{"formula": "Pd₂HfF₈", "sg": "C2/m, No. 12", "xc": "r2SCAN", "nearest-neighbour bond length d(Hf–F) [Å]": 1.99, "nearest-neighbour bond length d(Pd–F) [Å]": 2.15}
{"formula": "SrMgAgZn", "sg": "R3m, No. 160", "xc": "r2SCAN", "nearest-neighbour bond length d(Mg–Ag) [Å]": 2.74, "nearest-neighbour bond length d(Mg–Zn) [Å]": 2.76, "nearest-neighbour bond length d(Sr–Ag) [Å]": 3.16}
{"formula": "TiFeSi", "sg": "P6̄2m, No. 189", "xc": "r2SCAN", "nearest-neighbour bond length d(Fe–Si) [Å]": 2.33, "nearest-neighbour bond length d(Ti–Si) [Å]": 2.56}
{"formula": "SrCu5Si2", "sg": "Immm", "xc": "r2SCAN", "nearest-neighbour bond length d(Cu–Si) [Å]": 2.28, "nearest-neighbour bond length d(Sr–Si) [Å]": 3.12}
{"formula": "ScAu6Zn6", "sg": "Immm", "xc": "r2SCAN", "Zn–Zn nearest-neighbor distance [Å]": 2.59, "nearest-neighbour bond length d(Au–Zn) [Å]": 2.67, "nearest-neighbour bond length d(Sc–Au) [Å]": 2.94}
{"formula": "Sc4Mg3Zr", "sg": "P4/mmm", "xc": "r2SCAN", "nearest-neighbour bond length d(Sc–Mg) [Å]": 3.18, "nearest-neighbour bond length d(Sc–Zr) [Å]": 3.18}
{"formula": "Zr₃Rh₂PdZnIn₂", "sg": "Amm2, No. 38", "xc": "r2SCAN", "nearest-neighbour bond length d(Pd–Zn) [Å]": 2.55, "nearest-neighbour bond length d(Pd–In) [Å]": 2.69, "nearest-neighbour bond length d(Rh–Zn) [Å]": 2.69, "nearest-neighbour bond length d(Zr–Rh) [Å]": 2.75}
{"formula": "Rb₂SiOS₂", "sg": "C2/m, No. 12", "xc": "r²SCAN+rVV10", "nearest-neighbour bond length d(Si–O) [Å]": 1.71, "nearest-neighbour bond length d(Si–S) [Å]": 2.07, "nearest-neighbour bond length d(Rb–S) [Å]": 3.27}